Computed values

unsupported 8-cation-layer ZrO2 (001) slab cleaved from the monoclinic P21/c phase, H2O uptake: 2 per 27 Å² per face; r²SCAN+rVV10 (remark: not checked against measurements); CN_eff (cation layer 1 from the surface, two-face average) 6.6; CN_eff (cation layer 2 from the surface, two-face average) 6.7; CN_eff (cation layer 3 from the surface, two-face average) 6.7; CN_eff (cation layer 4 from the surface, two-face average) 6.7
vacuum-separated Hf0.5Zr0.5O2 (101) slab containing 5 cation planes and constructed from the tetragonal structure (space group P42/nmc), indexed on a 3.6 × 3.6 × 5.2 Å cell, Hf and Zr in alternate planes, with 1 × (3 O replaced by 2 N) on each face per 45 Å² cell; r²SCAN+rVV10 (remark: not checked against measurements; it may have no barrier to the lower form; only metastable); layer-resolved ECoN, cation layer 1 from the higher-E_vac surface 5.6; layer-resolved ECoN, cation layer 2 from the higher-E_vac surface 6.5; layer-resolved ECoN, cation layer 3 from the higher-E_vac surface 6.5; layer-resolved ECoN, cation layer 4 from the higher-E_vac surface 6.9; layer-resolved ECoN, cation layer 5 from the higher-E_vac surface 5.5
unsupported (011) nanosheet comprising 8 cationic layers of orthorhombic Pca21-HfO2, top and bottom surfaces each losing 3 O per 37 Å² cell and gaining 2 F per O lost, polar direction c; r²SCAN+rVV10 (remark: not checked against measurements); ECN of cation layer 1 from the P+ surface 5.6; ECN of cation layer 2 from the P+ surface 7.1; ECN of cation layer 3 from the P+ surface 6.6; ECN of cation layer 4 from the P+ surface 6.5; ECN of cation layer 5 from the P+ surface 6.3; ECN of cation layer 6 from the P+ surface 6.3
free-standing TiO2 in the rutile structure (P42/mnm, (001) slab, thickness = 10 cation layers), -2% equibiaxial strain, adsorbate-free; r²SCAN+rVV10 (remark: not checked against measurements); layer-resolved ECoN, cation layer 1 from the higher-E_vac surface 3.9; layer-resolved ECoN, cation layer 2 from the higher-E_vac surface 4.8; layer-resolved ECoN, cation layer 3 from the higher-E_vac surface 5.3; layer-resolved ECoN, cation layer 4 from the higher-E_vac surface 5.4; layer-resolved ECoN, cation layer 5 from the higher-E_vac surface 5.5; layer-resolved ECoN, cation layer 6 from the higher-E_vac surface 5.5